Computed values

According to r²SCAN, hydrogen interstitial migration in Ir1 O2 in P4_2/mnm, no. 136 (at the highest-energy transition state for diffusion along [001], H coordinated by 2 O) has a shortest hydrogen-oxygen distance of 1.21 Å, a distance from H to the nearest ideal O lattice site of 1.44 Å and a jump length λ of the hydrogen atom of 1.70 Å.